Calculated properties

## monoclinic ZrLi2O3, neutral O vacancy
r2SCAN meta-GGA results
change of the net moment by a vacancy: 0.00 μB